| Formula | Functional | Remark | Result |
|---|---|---|---|
| Ag/Cu(110) (single adatom) | RPBE | the same calculation in r2SCAN+rVV10 missed its lab check on barriers | Ea for hopping along the fast-diffusion direction 0.234 eV; hopping barrier in the direction with the second-lowest diffusion barrier 0.754 eV; surface exchange barrier 0.395 eV |
| a single Zr adatom on Rh(100) | RPBE | the same calculation in r2SCAN+rVV10 missed its lab check on barriers | Ea for hopping along the fast-diffusion direction 0.738 eV |